DFT results

geikielite (MgTiO3), (10-11) surface plane, 16.7 Å film
functional: MACE-MPA-0 (machine-learned potential)
surface energy γ: 1.21 J m-2

Sr6Sb3O2, (101)-oriented slab, about 15 Å thick (on the ordered crystal's own axes), with C for the outermost O
functional: r2SCAN
E_vac − E_F: 3.42 eV

ordered WCr2Ge0.5Si0.5 (space group P4/mmm, #123)
functional: r2SCAN+rVV10
density of states N(E) averaged over approximately E_F ± 0.4 eV: 0.526 states/eV per atom
spin polarization around the Fermi energy: -37.41 %
largest single-site spin moment (m_max): 1.348 μB

(010)-oriented Ba2YS3 surface (space group C2/m, #12), 6.3 Å film
functional: HSE06
E_vac − E_F: 2.40 eV

ScBi2InO6 (space group R3, #146), Cd-on-Sc substitution (CdSc), 25% Cd
functional: TASK
calculated maximum bandgap in the neighbourhood of the Fermi energy: 3.492 eV
calculated E_LUMO − E_HOMO: 0.558 eV

(100)-oriented Ta2Co2Al surface (space group P4/mbm, #127), 13.6 Å film
functional: PBEsol
E_vac − E_F: 4.27 eV

La2Pd3Zn4Al (space group P-4m2, #115), neutral antisite Pd on the Zn sublattice (PdZn) (site 2 of 3), 30-atom cell
functional: rev-vdW-DF2
density of states N(E) averaged over approximately E_F ± 0.4 eV: 0.528 states/eV per atom

Ca2PbBr6 (space group P-31m)
functional: PET-OMat-S+D3(BJ) (machine-learned potential)
G_VRH: 8.71 GPa
modulus of elasticity (Hill average): 23.60 GPa
C11: 38.29 GPa
C12: 22.88 GPa
C13: 22.58 GPa
C33: 31.79 GPa

PdAu3Cu3Sn5 (space group Cm), neutral Au-on-Sn antisite (site 2 of 5), 36-atom cell, from the pure elements
functional: PET-OMat-S (machine-learned potential)
defect formation enthalpy ΔH_f: 0.54 eV

CrS2 (space group Pa-3, #205), Cl-on-S substitution (ClS), 6.25% Cl
functional: vdW-DF2
density of states N(E) averaged over approximately E_F ± 0.4 eV: 0.303 states/eV per atom
spin polarization around the Fermi energy: 10.59 %
M_tot per cell: 17.32 μB
largest single-site spin moment (m_max): 2.552 μB

ordered Mg0.5Cd0.5SiP2 (space group I-4, #82), B-on-Si substitution (BSi) (site 1 of 2), 1 in 8
functional: N12
energy of substitution: 1.66 eV

LaAuS2 (space group R-3m, #166), Cd-on-Au substitution (CdAu), 1 in 7
functional: mTASK
M_tot per cell: 0.997 μB
largest single-site spin moment (m_max): 0.284 μB

Fe2GeSi (space group P4/mmm), (110) surface, 9.9 Å film
functional: HSE06
calculated band gap: 0.00 eV

AgPd2Bi (space group P4/mmm, #123)
functional: PBEsol
calculated band gap: 0.00 eV

NbVSb4 (space group Cm, #8)
functional: HISS
calculated band gap: 0.00 eV

ordered In0.75Ga0.25Sb0.5As0.5 (space group Amm2, #38)
functional: PET-MAD-S 1.6 (machine-learned potential)
longitudinal sound velocity v_l (polycrystalline): 3.615 km/s
S-wave velocity of the polycrystalline material: 1.784 km/s
elastic-constant Debye temperature T_D: 188.4 K